Simulation summary

* amorphous-phase HfSiO4, one Ar atom, at one cell's lowest site, centred 3.23 Å from the nearest atom of the undisturbed glass, closest contact Ar to O 3.27 Å, at rest: r²SCAN+rVV10 (remark: a learned potential made the glass) argon partial charge from Bader analysis 0.00 e, largest single-atom displacement of the glass network 0.05 Å, E_strain (glass) 0.01 eV
* hydrogenated amorphous silicon, with 10% H (modelled as H12Si108), one Ar atom, at one cell's bottleneck, in a ring of 16 Si atoms, centred 1.36 Å from the nearest atom of the undisturbed glass, closest contact Ar to H 2.23 Å, at the transition state: r²SCAN+rVV10 (remark: a learned potential made the glass) argon partial charge from Bader analysis -0.05 e, largest single-atom displacement of the glass network 0.94 Å, E_strain (glass) 1.09 eV
* amorphous silicon oxycarbide with 9% C and no H (modelled as Si42C10O64), one Ar atom, at one cell's lowest site, centred 3.41 Å from the nearest atom of the undisturbed glass, closest contact Ar to O 3.42 Å, at rest: r²SCAN+rVV10 (remark: the glass is a bond-switching model) argon partial charge from Bader analysis 0.00 e, largest single-atom displacement of the glass network 0.02 Å, E_strain (glass) 0.00 eV
* amorphous-phase SiO2, one Ar atom, at one cell's lowest site, centred 3.28 Å from the nearest atom of the undisturbed glass, closest contact Ar to O 3.30 Å, at rest: r²SCAN+rVV10 (remark: a learned potential made the glass) argon partial charge from Bader analysis 0.00 e, largest single-atom displacement of the glass network 0.03 Å, E_strain (glass) 0.00 eV